First-principles data

SCAN run on ZrTa2Si6 (C222, orthorhombic) finished: D(E) averaged from about 0.4 eV below to about 0.4 eV above EF = 0.242 states/eV per atom
GGA-PBE run on FePtNi (P3m1, trigonal) finished: D(E) averaged from about 0.4 eV below to about 0.4 eV above EF = 0.912 states/eV per atom, DOS spin polarization near EF = -54.79 %, largest on-site spin moment = 2.868 Bohr magnetons
r²SCAN run on AgCu3Ni2Sn2 (Pm, monoclinic), neutral Sn antisite on the Ni site (site 2 of 2), 32-atom cell finished: D(E) averaged from about 0.4 eV below to about 0.4 eV above EF = 0.351 states/eV per atom
DFT-LDA run on NiAs-type MoN, (10-10) facet, 10.0 Å film finished: D(E) averaged from about 0.4 eV below to about 0.4 eV above EF = 0.757 states/eV per atom
r²SCAN run on LaB3C3 (R3m) finished: D(E) averaged from about 0.4 eV below to about 0.4 eV above EF = 0.174 states/eV per atom
vdW-DF-cx run on VNbO4 (Imm2), F substituting for O (next to 1 Nb and 2 V), 6.25% F (remark: doubtful: the average over energy may be far from the value at the Fermi level itself, and can even change the other way) finished: D(E) averaged from about 0.4 eV below to about 0.4 eV above EF = 0.312 states/eV per atom, DOS spin polarization near EF = 55.94 %
GGA-PBE run on SnPtSSe3 (P3m1, trigonal), neutral Sn antisite on the S site, 24-atom cell finished: D(E) averaged from about 0.4 eV below to about 0.4 eV above EF = 0.277 states/eV per atom
GGA-PBE run on WGeSi (I4mm, tetragonal), neutral interstitial B atom, 27-atom cell finished: D(E) averaged from about 0.4 eV below to about 0.4 eV above EF = 0.231 states/eV per atom